Ag2GdSi2 (space group I4/mmm) | r2SCAN meta-GGA | nearest neighbours (Si–Si): 2.29 Å | nearest neighbours (Ag–Si): 2.59 Å | nearest neighbours (Gd–Si): 3.16 Å
NiNbGe2 (space group P4/nmm) | r2SCAN meta-GGA | elastic constant (C11): 279 GPa | elastic constant (C12): 115 GPa | elastic constant (C13): 112 GPa | elastic constant (C33): 247 GPa | elastic constant (C44): 117 GPa | elastic constant (C66): 128 GPa
Mg2ScUN4 (space group P2/m) | r²SCAN shifted to the HSE06 gap | refractive index at long wavelengths: 2.51 | electronic permittivity: 6.30 | refractive index at 589 nm: 2.64 | birefringence at long wavelengths: 0.268 | birefringence at 589 nm: 0.322 | onset of direct absorption at 1 per μm: 2.81 eV
Ba2Pt5Cu5 (space group Pmmm) | r2SCAN meta-GGA | energy of formation: -0.50 eV per atom
C14H12MnN2O4S (space group P-1) | r²SCAN+rVV10 | bulk over shear modulus: 2.00 | longitudinal sound speed: 4.02 km/s | transverse sound speed: 2.20 km/s | mean sound speed: 2.45 km/s | Debye temperature: 342 K | minimum lattice thermal conductivity: 1.0 W/(m K)
PdLa8Ge5 (space group I-4) | r2SCAN meta-GGA | volume: 29.3 Å³ per atom
SnBi2 (space group C2/m) | r²SCAN+rVV10 | mean Bader basin volume (Sn): 28.9 Å³ | mean Bader basin volume (Bi): 33.3 Å³
RhTiAs (space group P-62m) | r2SCAN meta-GGA | mean Bader charge (Ti): 1.46 e | mean Bader charge (Rh): -0.66 e | mean Bader charge (As): -0.80 e